DFT results

Formula  Symmetry  Case  Method  Phonon-limited resistivity at 77 K by Ziman's formula in r2SCAN, with any correction for spin-orbit coupling [μΩ cm]
lanthanum monotelluride (LaTe)  P6₃/mmc, hexagonal  spin-orbit: if heavy  the Boltzmann equation for a metal (r²SCAN, scaled by Ziman's formula, with PBEsol's spin-orbit correction)  8.79